{"compound": "bare W(110)", "system": "surface W atom (bonded to 10 W, and to S of the adsorbate; level with the adsorbate-free surface's top heavy atom; one of 3 alike) beside reacted SOCl2 (split into S (on W), O (on W) and 2 × Cl (on W)), coverage 0.88 per nm²", "method": "RPBE ΔSCF on r2SCAN+rVV10 geometries", "remark": "its lab check passed, but had no case like this; other products may be lower", "BE(W 4f7/2) relative to the Fermi edge with single-line experimental calibration [eV]": 31.26, "binding energy offset of the tungsten 4f7/2 photoemission peak from the substrate's own peak [eV]": -0.13}